Calculated properties

Y2C2IBr (Cm) by PBE+D3(BJ) -> density of states within about 0.2 eV of the Fermi level 0.289 states/eV per atom